Simulation summary

Br (Cmce) was studied in r²SCAN+D3(BJ), where its hole mass (harmonic mean over directions) equals 2.191 m_e.